crystal & space group & case & method & net moment [μB/atom] \\
\hline
VTe$_2$ & P$\bar{6}$m2, No. 187 & +2% biaxial strain in the (0001) plane & LDA (VWN) & 0.29 \\
Ba$_2$MnCo$_3$Sb$_4$ & C222, No. 21 & - & SCAN+rVV10 & 0.76 \\
SrCo$_2$CuO$_4$ & P4/mmm, No. 123 & - & PBEsol & 0.63 \\
EuInAlGe2 & P3m1 & - & HSE06 & 1.40 \\